DFT results

When a substitutional Au impurity at the Ti site in L12 TiPt3 (doped with 11.1% gold) is calculated with DFT (PBEsol), the electronic DOS in a window of about ±0.4 eV centered on the Fermi energy is 0.451 states/eV per atom.
We ran optPBE-vdW on Pd5Au2Cu intermetallic (space group Pbam) and found that its electronic DOS in a window of about ±0.4 eV centered on the Fermi energy is 1.078 states/eV per atom.
We ran SG4 on CaIn6Ga intermetallic (space group P4/mmm) and found that its electronic DOS in a window of about ±0.4 eV centered on the Fermi energy is 0.448 states/eV per atom.
We ran mBEEF on Ta2WCN2 (space group P1) and found that its electronic DOS in a window of about ±0.4 eV centered on the Fermi energy is 0.152 states/eV per atom.
When a substitutional Ga impurity at the Sn site in silver tin selenide Ag3SnSe3 (space group R-3) (sublattice concentration 1/4) is calculated with HISS (remark: doubtful: the cells may differ in a second way, such as a distortion that only some of them made, so their differences needn't come from the stated change), the electronic DOS in a window of about ±0.4 eV centered on the Fermi energy is 0.147 states/eV per atom.
When Ba substituting for Ca in CaTi2O4 (space group Cmcm) (1 in 6) is calculated with r2SCAN+SOC, the electronic DOS in a window of about ±0.4 eV centered on the Fermi energy is 0.405 states/eV per atom.
We ran DFT (PBEsol) on a substitutional Ag impurity at the Pt site in PtCoO2 delafossite (doped with 14.3% silver) and found that its electronic DOS in a window of about ±0.4 eV centered on the Fermi energy is 0.261 states/eV per atom.
We ran HSE06 hybrid DFT on ordered Ta0.6Nb0.4 (space group I4/mmm) and found that its electronic DOS in a window of about ±0.4 eV centered on the Fermi energy is 1.133 states/eV per atom.